formula, space group, system, experiment, method, result
Fr2NiF6, Fm-3m, biaxially strained by -0.75% in the (001) plane, -, DFT-HSE06, density 5.328 g/cm³; ⟨dNN⟩ 2.110 Å; shortest F–neighbor distance in the first coordination shell 1.778 Å; distance from F to its farthest first-shell neighbor 1.779 Å
Sr2Pd4ZnGe3, P-4m2, -, -, DFT-r2SCAN, density 7.456 g/cm³; ⟨dNN⟩ 2.693 Å; a-axis lattice constant 4.423 Å; lattice constant c 10.06 Å; mean distance between the Ge site and its first-shell neighbors 2.538 Å
BaMgSbH, P4/nmm, -, -, DFT-HSE06, density 4.605 g/cm³; ⟨dNN⟩ 2.782 Å; a-axis lattice constant 4.645 Å; lattice constant c 9.506 Å; average Sb-site bond length (4 nearest neighbors) 2.889 Å
Zr2VCo2Cu, P1, -, -, DFT-r2SCAN, density 7.914 g/cm³; ⟨dNN⟩ 2.535 Å; a-axis lattice constant 4.944 Å; b 5.068 Å; lattice constant c 6.963 Å
LiIr2CuO6, R3, -, -, DFT-PBEsol, density 9.139 g/cm³; ⟨dNN⟩ 1.891 Å; a-axis lattice constant 5.100 Å; lattice constant c 13.33 Å; average Cu-site bond length (3 nearest neighbors) 1.864 Å
Pd3PtCu4, P4/mmm, P4/mmm order with 50% unlike pairs, -, DFT-r2SCAN, density 12.03 g/cm³; ⟨dNN⟩ 2.582 Å
KP6, Pm-3m, -, -, DFT-r2SCAN, density 1.658 g/cm³; ⟨dNN⟩ 2.314 Å; a-axis lattice constant 6.084 Å; average P-site bond length (5 nearest neighbors) 2.723 Å
ZnMgAsO4F, C2/c, -, -, DFT-HSE06, density 4.512 g/cm³; ⟨dNN⟩ 1.818 Å; a-axis lattice constant 6.237 Å; b 8.585 Å; lattice constant c 7.385 Å; lattice angle β of the conventional cell 112.8 degrees
FeCo2Ni, P4/mmm, -, -, DFT-PBEsol, density 9.114 g/cm³; ⟨dNN⟩ 2.459 Å; a-axis lattice constant 3.478 Å; lattice constant c 3.501 Å; average Fe-site bond length (12 nearest neighbors) 2.465 Å
W5Mn3, P4/mmm, -, -, DFT-r2SCAN, density 15.42 g/cm³; ⟨dNN⟩ 2.657 Å; a-axis lattice constant 3.109 Å; lattice constant c 12.07 Å; mean distance between the W site and its first-shell neighbors 2.825 Å
Pb2FeWO6, Fm-3m, -, a = 8.05 Å, DFT-r2SCAN, density 9.794 g/cm³; ⟨dNN⟩ 2.128 Å; a-axis lattice constant 7.983 Å; average Fe-site bond length (6 nearest neighbors) 2.050 Å
Ti5Tl3, Cmmm, -, -, DFT-PBEsol, density 9.597 g/cm³; ⟨dNN⟩ 2.867 Å; a-axis lattice constant 7.751 Å; b 8.869 Å; lattice constant c 4.291 Å; average Tl-site bond length (12 nearest neighbors) 2.986 Å
Li2CP2, I4/mmm, -, -, DFT-PBEsol, density 1.240 g/cm³; ⟨dNN⟩ 2.017 Å; a-axis lattice constant 4.871 Å; lattice constant c 9.914 Å; mean distance between the P site and its first-shell neighbors 1.646 Å
TiB, I41/amd, -, TiB (Pnma): density 4.57 g/cm³, DFT-r2SCAN, density 4.614 g/cm³; ⟨dNN⟩ 2.101 Å; a-axis lattice constant 3.149 Å; lattice constant c 17.03 Å; average Ti-site bond length (7 nearest neighbors) 2.370 Å
Ba2PtIrSb2, P-6m2, -, -, DFT-PBEsol, density 8.786 g/cm³; ⟨dNN⟩ 2.918 Å; a-axis lattice constant 4.496 Å; lattice constant c 9.777 Å; average Ir-site bond length (3 nearest neighbors) 2.596 Å
CaAu4Sb2, R-3m, -, -, DFT-r2SCAN, density 11.18 g/cm³; ⟨dNN⟩ 2.794 Å; a-axis lattice constant 4.692 Å; lattice constant c 25.04 Å; average Ca-site bond length (14 nearest neighbors) 3.378 Å